{"compound": "GaIn3As4 at +2% strain", "method": "VASP (HSE06, coarse mesh)", "log10 of the direct hhe Auger coefficient [cm⁶/s]": -27.88, "min(ΔE_ΓX, ΔE_ΓL) [eV]": 0.689}